- MoCl5 on clean Pt(111), undissociated, 0.94 molecules/nm²: vdW-DF2 (remark: the slab relaxes otherwise than in r2SCAN+rVV10; may include a relaxation of the slab itself) shortest bond from adsorbate Mo to surface Pt 2.52 Å